ordered ZnS₀.₂₅Se₀.₇₅ (0 1 0) [Cm, No. 8] (7.9 Å thick layer) was studied in DFT (r2SCAN), where its ionization energy equals 6.1 eV. Within DFT (r2SCAN), the (001) surface of Fe6CoPd5 [Immm] (16.8 Å film) is found to have a DOS near EF (about ±0.2 eV) of 0.703 states/eV per atom, a spin polarization near EF of -68.35 % and a largest local magnetic moment (spin contribution) of 3.323 μ_B. N-site B (B_N) (next to 2 Hf and 4 Y) in Y₄HfN₅ (yttrium hafnium nitride) [I4/m, No. 87] (substitution level 1/15) was studied in DFT (r2SCAN), where its DOS near EF (about ±0.4 eV) equals 0.109 states/eV per atom. PdAuAg [C2] was studied in DFT (r2SCAN), where its minimum interatomic distance equals 2.836 Å. The (10-11) surface of FeRh4Si2 [R-3m] (6.9 Å film) was studied in rMS-RPBEl, where its DOS near EF (about ±0.2 eV) equals 0.496 states/eV per atom, its spin polarization near EF equals -6.27 % and its largest local magnetic moment (spin contribution) equals 3.177 μ_B. The (101̄0) face of Hf-In compound Hf₅In [P6̄2m, No. 189] (14.1 Å thick layer) was studied in DFT-LDA, where its DOS near EF (about ±0.2 eV) equals 1.138 states/eV per atom. Within MACE-MPA-0 (machine-learned potential), the (0 1 0) face of ScMoB₂ (scandium molybdenum boride) [Amm2, No. 38] (6.5 Å thick layer) is found to have a surface energy per unit area of 2.8 J m-2. Within DFT (PBEsol), Zr₆CN₂ (101̄0) [P3̄1m, No. 162] (14.7 Å thick layer) is found to have a DOS near EF (about ±0.2 eV) of 0.956 states/eV per atom.